Calculated properties

NaLi₃Sr₂Se₄ (Cm) was studied in PET-MAD-S 1.6 (machine-learned potential), where its E_form equals -1.77 eV per atom.
Within WC, ScNiAl2 (P4/mmm) is found to have a D(E) averaged from about 0.4 eV below to about 0.4 eV above EF of 0.681 states/eV per atom.
Hg₈SeTe₇ (P4̄m2) was studied in r²SCAN+D3(BJ)-ATM, where its V/N equals 34.2 Å^3/atom.
Within vdW-DF2, Ru₂Co (P6̄2m) is found to have a D(E) averaged from about 0.2 eV below to about 0.2 eV above EF of 1.437 states/eV per atom.
Within PET-OMat-S (machine-learned potential), BaCu₂ (P6/mmm) is found to have a lowest zone-center optical phonon frequency (negative if imaginary) of 100.8 1/cm.
La₂SeSF₂ (Imm2) was studied in vdW-DF2, where its formation energy referenced to the P6̄m2 phases of LaSF and LaSeF equals 7.111 meV/atom.
CsBrF₂ (R3̄m) (+1.5% biaxial strain in the (0001) plane) was studied in PBEsol (remark: without LO-TO splitting), where its highest Γ-point phonon frequency equals 451 1/cm.
Within r²SCAN+SOC, TiRu₄Al₃ (I4/mmm) is found to have a V/N of 13.6 Å^3/atom.
Within LDA, HfSn5Se12 (C2) (remark: doubtful: it includes the strain energy of another functional's geometry) is found to have an E_form of -0.33 eV per atom.
Experimentally, ZnSe (F-43m) has a density of 5.27 g/cm³ (Irtran 4). Within r²SCAN, ZnSe (zinc selenide) (P6₄22) is found to have a ρ_calc of 5.814 g/cm^3, a mean NN distance of 2.494 Å, a length of lattice vector a of 3.965 Å, a unit-cell edge length c of 9.085 Å and a ⟨d⟩ from the Zn site to its 4 NNs of 2.494 Å.
Experimentally, Pt (Fm-3m) has a density of 21.45 g/cm³ (pure) and a = 3.92 Å (cubic). Within r²SCAN, Pt (platinum) (Fm3̄m) is found to have a ρ_calc of 21.19 g/cm^3, a mean NN distance of 2.786 Å, a length of lattice vector a of 3.940 Å and an average nearest-neighbor distance around Pt (CN = 12) of 2.786 Å.
Within r²SCAN+rVV10, LiSnAs (P3m1) is found to have a V/N of 23.8 Å^3/atom.
Within HSE06, AuAlTe₂ (I4̄2d) is found to have a V/N of 30.0 Å^3/atom.
In₂Al₂PSb₃ (P3m1) was studied in CAM-B3LYP, where its V/N equals 29.6 Å^3/atom.
B₂NAs (P4̄m2) was studied in r²SCAN (remark: without LO-TO splitting), where its highest Γ-point phonon frequency equals 862 1/cm.
AcZn₂PN₄ (I4̄2m) was studied in PBEsol, where its electron effective mass m* equals 0.26 mₑ.
Within PET-OMat-S (machine-learned potential), In₄GaAsSb₄ (Imm2) (+2.4% biaxial strain in the (001) plane, other dimensions held) is found to have an E_strained − E_unstrained of 10.09 meV/atom and an average in-plane stress (tensile positive) of 1.903 GPa.
NbSnS2Se2 (P-3m1) (+2.4% biaxial strain in the (0001) plane) was studied in rVV10 (remark: without LO-TO splitting), where its highest Γ-point phonon frequency equals 320 1/cm.
ZrAl₂Ga (I4/mmm) was studied in r²SCAN, where its V/N equals 17.4 Å^3/atom.
Within PBEsol, HfGeO₄ (hafnium germanate) (I4₁/a) (+2.4% biaxial strain in the (001) plane, other dimensions held) is found to have a static k value of 18.8.
Within r²SCAN, Lu2B (R-3m) (on the lattice of Gd2B) is found to have a D(E) averaged from about 0.2 eV below to about 0.2 eV above EF of 1.037 states/eV per atom and an average vF of 2.254 10⁵ m/s.
NbO (Pm-3m) (-1% uniaxial strain along [111]) was studied in PBEsol, where its c-axis resistivity–mean free path product equals 10.13 10⁻¹⁶ Ω m², its E_strained − E_unstrained equals 1.144 meV/atom and its uniaxial stress (+ tensile, − compressive) equals -3.091 GPa.
Ba2Lu2O5 (P4/mmm) was studied in LC-ωPBE+SOC, where its calculated band gap equals 8.60 eV.
Within PBEsol, Al3Ti3In2 (Amm2) (on the lattice of Mg3Ti3In2) is found to have a mean NN distance of 2.854 Å and a ⟨d⟩ from the Al site to its 12 NNs of 3.006 Å.
Within r²SCAN, BeCuGaSe₃ (Cm) is found to have a lowest zone-center optical phonon frequency (negative if imaginary) of 69.94 1/cm.
Within r²SCAN+rVV10, MgZnGe (F4̄3m) is found to have a D(E) averaged from about 0.2 eV below to about 0.2 eV above EF of 0.146 states/eV per atom.
In the lab, Fe2O3 (R-3c) shows a saturation moment per atom of 0.002 μB (α (hematite), in a saturating field, along perpendicular to [111], weak ferromagnetic moment of canted antiferromagnet). Fe₂O₃ (ferric oxide) (R3̄c) was studied in WC, where its magnetic moment equals 0.40 μB per atom.
Mg₂AlGa₃O₈ (R3̄m) (+1.5% shear strain between [11-20] and [1-100]) was studied in r²SCAN (remark: without LO-TO splitting), where its highest Γ-point phonon frequency equals 718 1/cm.
AgCuZnSiSe₄ (I4̄) was studied in HSE06, where its calculated band gap equals 1.92 eV.
Within r²SCAN, Ca₃S₂Se (P3̄m1) is found to have an electron effective mass m* of 0.42 mₑ.
Cd₆Zn₂Se₅Te₃ (P3m1) was studied in r²SCAN (remark: without LO-TO splitting), where its highest Γ-point phonon frequency equals 224 1/cm.
Cu₆InSn (P6̄m2) was studied in LDA, where its D(E) averaged from about 0.2 eV below to about 0.2 eV above EF equals 0.289 states/eV per atom.